Rh(CH₃)(PF₃)₂* dissociation into Rh(PF₃)₂* and CH₃* on Rh(211)
functional: harmonic transition-state theory on optB88-vdW//rev-vdW-DF2
remark: the same calculation in rev-vdW-DF2 missed its lab check on barriers
200 °C forward rate constant, log10(k/s⁻¹): 12.3
300 °C forward rate constant, log10(k/s⁻¹): 12.5
400 °C forward rate constant, log10(k/s⁻¹): 12.6
log10(k_rev/s⁻¹) at 300 °C, per site at unit coverages: 5.5

amorphous In₂O₃ (a-In₂O₃), In atom (bonded to 6 O and 1 H; to 6 O without the defect; 2.03 Å from the defect) at interstitial H (charge -1; as H on metal; nearest metals In at 1.9 Å, In at 2.0 Å, In at 2.9 Å, In at 3.0 Å and In at 3.2 Å)
functional: LAK on r2SCAN geometries
remark: such values missed their lab check, which had only other elements; a learned potential made the glass; usually not the lowest form at this charge; the sign means little, as η is near 1
¹¹⁵In quadrupolar coupling constant C_Q: -107 MHz

baddeleyite-type HfO₂, nearest-neighbor Al(Hf)–Hᵢ pair, charge -1, spin 1/2, about C1 symmetry, nucleus: Al with 6 O at 1.87 to 2.13 Å, part of the defect, 4.24 Å from the atom with the most spin
functional: DD-PBE0 on HSE06 geometries
remark: this charge is never the stable one; the isotropic part lacks core polarization
isotropic hyperfine parameter a for ²⁷Al: 0.52 MHz
²⁷Al anisotropic hyperfine constant b (A∥ = a + 2b): 0.11 MHz

rs-MgO (16-f.u. supercell, 2 Mg replaced with Be), one quasi-random cell, (111) film at -2% biaxial strain, space group P1, pseudocubic axes a ≤ b ≤ c, single domain at 0 K and fixed strain
functional: r2SCAN+rVV10 with PBEsol's Born charges and ε∞
remark: this method missed its lab check; r2SCAN+rVV10 misses the rise in permittivity seen in real (Be,Mg)O films
directionally averaged static relative permittivity ε_r: 9.49
static dielectric constant perpendicular to the film: 9.21
static ε_r (E ∥ a): 9.17
static dielectric constant along b: 9.32
static ε_r along c: 9.97

clean copper (111) surface, reaction HfCp(NMe2)3 → Hf(C5H5)(NMe2)2* + NMe2* (HfCp(NMe2)3 = (cyclopentadienyl)tris(dimethylamido)hafnium) at a full inhibitor layer of benzotriazole (bound by benzotriazole → C6H4N3* + ½ H2; 4.7 per nm²), less one molecule per cell,, surface cell area 1.48 nm², p = 10 Pa
functional: transition-state theory on r2SCAN+rVV10
remark: not checked against measurements; a surface atom is drawn up, over an unknown barrier; from a constrained structure, not a true saddle; the final products' energy is unknown; the inhibitors move aside, over an unknown barrier; with estimated vibrations
log10 of net reaction events per site per second at 150 °C, disregarding competing reactions: -34.6
log10 of net reaction events per site per second at 250 °C, disregarding competing reactions: -29.1
log10 of net reaction events per site per second at 350 °C, disregarding competing reactions: -25.3

Si–O bond-breaking reaction in the etching of SiO₂ by aqueous HF₂⁻ with NH₄⁺, modeled by the Si(OH)₃-OSiH₃ cluster, associative mechanism, 3 additional explicit waters, preformed etchant complex at 1 mol/L
functional: ωB97M-V/SMD//B3LYP-D4
remark: this method missed its lab check
electronic energy of the entrance-channel complex relative to the separated-reactant asymptote: -58.9 kJ mol⁻¹
E_el(TS1, Si-F formation) − E_el(separated reactants): -20.9 kJ mol⁻¹
electronic energy of the first intermediate (adduct) relative to the separated reactants: -44.6 kJ mol⁻¹
electronic energy of the second saddle point (H transfer) relative to the separated-reactant asymptote: -37.7 kJ mol⁻¹
electronic energy of the second reaction intermediate (adduct) measured from the reactants at infinite separation: -36.4 kJ mol⁻¹
electronic energy ΔE of the third TS (rupture of the Si–O bond) measured from the isolated reactants: -35.8 kJ mol⁻¹

H-passivated Si(001)-2×1, band of the bend of SiH bonded to three Si (mixed with the rock of BH2 bonded to Ge and Si; the lower in wavenumber of 2 such; one mode per cell) at the reacting site after the step BH3(g) + H* → BH2* + H2(g) (at a surface Ge atom next to Si), cell area 2.4 nm²
functional: PBEsol
remark: the product may have lower forms
harmonic frequency: 574 cm^-1

NH* → H* + N* on Si-terminated NbSi₂(10-12)
functional: r2SCAN+rVV10//rev-vdW-DF2
remark: the same calculation in rev-vdW-DF2 missed its lab check; the surface itself rearranges
energy barrier for the surface reaction from the adsorbed initial state: 1.52 eV

non-crystalline InGaZnO₄ carrying 6.9 OH per nm² of surface, N atom (in C8H25N4Zr; bonded to H, 2 C and Zr) of reacted Zr(NMe2)4 (turned into C8H25N4Zr (with H from the slab, on Ga and O)), θ = 0.86 nm⁻²
functional: r2SCAN on r2SCAN+rVV10 geometries
remark: one small patch, and a learned potential made the glass; the surface is metastable, as it has a lower form; other products may be lower
Bader charge on N in the ground state: -1.20 e
N Bader charge (core-hole state, incl. hole charge): -1.22 e
number of electrons gained by the adsorbate on core-hole formation from Bader analysis, which overestimates the charge transfer: 0.12

breakup of the free MoO₂(OH)₂⁻ ion into separated MoO₂(OH) and OH⁻ fragments
functional: ωB97M-V//ωB97X-D3(BJ)
remark: not checked against measurements
dissociation energy D_0: 4.41 eV

LaPt₂Si₂ in P4/nmm, #129, relaxed using the r2SCAN functional
functional: r2SCAN
specific Sharvin conductance, (001) plane: 0.296 ×10¹⁵ S/m²
specific Sharvin conductance, (100) plane: 0.687 ×10¹⁵ S/m²
specific Sharvin conductance, (110) plane: 0.673 ×10¹⁵ S/m²
specific Sharvin conductance, (101) plane: 0.643 ×10¹⁵ S/m²
specific Sharvin conductance, (111) plane: 0.649 ×10¹⁵ S/m²

hydroxylated alpha-Al₂O₃ (0001) surface with 15.3 bridging OH groups per square nanometre, reaction O-H* + Ir(acac)3 → O-Ir(acac)2* + Hacac (first ligand exchange), 1.37 nm² surface cell
functional: ωB97M-V//r2SCAN+rVV10
remark: not checked against measurements
energy of desorption of the gaseous product: 1.71 eV

a shorted capacitor of tetragonal (P4mm) PbTiO3 (001) between MoO2-ended SrMoO3(001) electrodes, 17 cation planes thick, ending in PbO, cubic perovskite SrMoO3 strained to fit the film, abrupt single-domain model
functional: PBEsol with a finer k-mesh on r2SCAN+rVV10 geometries
remark: the same calculation in r2SCAN+rVV10 missed its lab check; sensitive to the k-mesh; carriers spilled into the film in r2SCAN+rVV10, so barriers and fields reflect a pinned band edge, not the interface; includes any change in the interface's bonding
change in the interfacial barrier E_C − E_F on ferroelectric switching (P away from minus toward the electrode): 1.06 eV

antimony-doped 3C-SiC (F-43m) with [Sb_Si] = 4.5×10²⁰ cm⁻³ (0.926% of that sublattice), without spin-orbit coupling, periodic arrangement of neutral dopant atoms, undoped bulk r2SCAN cell dimensions
functional: r2SCAN
remark: the same calculation in HSE06 missed its lab check
rigid-band electron optical effective mass of the undoped host at equal carrier density: 0.327 m_0
unscreened intraband plasma energy ħω_p of the dopant-free host with the Fermi level rigidly shifted to the same electron density: 1.38 eV

amorphous SiO2 with 4.1 Si-CH3 per nm², etch step (*O)3Si(CH3) + H2O(g) → (*O)2Si(CH3)(OH) + *OH (H2O breaking the Si-O back bond), at the Si that starts bonded to O at 1.61, O at 1.64, O at 1.66 and C at 1.84 Å, whose 1.66 Å bond breaks, 1.45 nm² cell
functional: RPBE//r2SCAN+rVV10
remark: not checked against measurements; may include the release of crowding strain; one patch of a glass that a learned potential made; one site of one small amorphous model
ΔE_rxn from isolated reactants to product: -1.06 eV

Ir in Fm-3m, off-center N on Ir's site
functional: RPBE + defect scattering theory
remark: may not be converged with the cell's size
residual resistivity per atomic percent in the dilute limit: 4.80 μΩ cm per at.%

an As dangling bond (backed by one As, one Ga and one In) with added H near the interface of Al2O3 on As-terminated In0.5Ga0.5As(001), 1.3 Å into the In0.5Ga0.5As from interface 2, the lower As-terminated (001) face of In0.5Ga0.5As against Al2O3
functional: HSE06
remark: one site in one model; shallow levels aren't counted; a lower structure may be missing
q (E_VBM ≤ E_F ≤ E_CBM, In₀.₅Ga₀.₅As): 0.00 e

Mo(110), with half a layer of O in threefold hollows (2×1), surface Mo atom (bonded to 2 O and 10 Mo, and to C of the adsorbate; 1.2 Å below the adsorbate-free surface's top heavy atom) beside reacted W(CO)6 (split into C5O5W (on Mo and O) and CO (on Mo)), coverage 0.89 per nm²
functional: r2SCAN ΔSCF on r2SCAN+rVV10 geometries
remark: its lab check passed, but had no case like this; other products may be lower
Mo 3d5/2 BE (vs. E_F, one-point calibration to experiment): 228.20 eV
XPS chemical shift of Mo 3d5/2 from the substrate component: 0.30 eV
initial-state Mo 3d5/2 chemical shift referenced to the substrate signal: 0.36 eV
ΔBE_final(Mo 3d5/2) vs. substrate peak: -0.06 eV

the aqueous cleavage of the Nb-N bond of NbO(OH)2-NHNbO(OH)2 (a cluster model of the oxidised surface of a nitride of Nb) by HF, 3 further explicit waters, etchant at 1 mol/L, a path on which the metal first binds the new group
functional: ωB97M-V/C-PCM//B3LYP-D4
remark: this method missed its lab check; includes the metal's uptake of water; the metal may hold too few waters; forms with a further bridge, which can be much lower, were left out
Gibbs free energy of association of the separated reactants into the reactant complex at 25 °C: -25.7 kJ mol⁻¹
relative Gibbs energy ΔG of the intermediate (bond uncleaved, incoming non-water group bound to the metal, 25 °C, separated reactants as zero): -109.3 kJ mol⁻¹
Gibbs free energy of TS2 (Nb–N bond cleavage with H transfer) relative to the separated reactants at 25 °C: -60.0 kJ mol⁻¹
relative Gibbs energy of the post-reaction complex (25 °C, separated reactants as zero): -110.9 kJ mol⁻¹

amorphous 2:2:1 indium-gallium-zinc oxide, O atom (bonded to 2 In and 1 Ga at 1.81 to 2.12 Å), defect-free, melt-quenched sample 1
functional: HSE06 on r2SCAN geometries
remark: such values missed their lab check; a learned potential made the glass
¹⁷O NMR quadrupolar coupling parameter C_Q: 6.77 MHz

4H-CSi, Cd(Si) center, polytype 4H, site Si_h, q = -2, N_def = 1E20 cm^-3, carrier scattering excluded, direction-averaged
functional: r2SCAN + T-matrix and Boltzmann transport
remark: this method missed its lab check on dopants that give free carriers; the defect's scattering is probably a little low
relative lowering of the 300 K lattice thermal conductivity: 62 %
defect-induced thermal resistivity at 300 K: 3.8 m K/kW

W(110)-supported Pd6 cluster, adsorbed without reacting with the surface
functional: r2SCAN+rVV10
remark: this method missed its lab check
energy of the heaped or upright form less the flat-lying form: 1.95 eV

H atom transfer from adsorbed CH₃C to the Si-terminated (112) surface of tetragonal WSi₂, leaving CH₂C*
functional: r2SCAN+rVV10//rev-vdW-DF2
remark: the same calculation in rev-vdW-DF2 missed its lab check
energy barrier for the surface reaction from the adsorbed initial state: 1.37 eV

ZrO₂ in the polar orthorhombic (Pca2₁) phase with anion-site N (3.12%) and compensating vacancies on 1.56% of the O sites, zero external stress, Zr₃₂O₆₁N₂ periodic cell, one domain, index 1 for the long axis and 3 for the polar axis, pointing along P relative to fluorite
functional: LDA
remark: not checked against measurements
piezoelectric stress coefficient e33: -1.39 C/m2
piezoelectric stress coefficient e31: -0.87 C/m2
piezoelectric stress coefficient e32: -1.50 C/m2
piezoelectric stress coefficient e15: -0.11 C/m2
piezoelectric stress coefficient e24: 0.76 C/m2